First-principles data

When MoSi2-type PdTi2 is calculated with DFT (r2SCAN), the shear modulus is 66 GPa and the Young's modulus E is 172 GPa.